Q: What does DFT (r2SCAN) give for ErPtAl (No. 62) (remark: metallic, and in good metals electrons carry most of the heat)?
A: The bulk over shear modulus is 3.03, the longitudinal sound speed is 4.03 km/s, the transverse sound speed is 1.93 km/s, the mean sound speed is 2.17 km/s, the Debye temperature is 242 K and the minimum lattice thermal conductivity is 0.61 W/(m K).

Task: estimate the DFT (r2SCAN) result for Zr3CoC (No. 63).
Answer: nearest neighbours (Zr–C) 2.31 Å and nearest neighbours (Zr–Co) 2.64 Å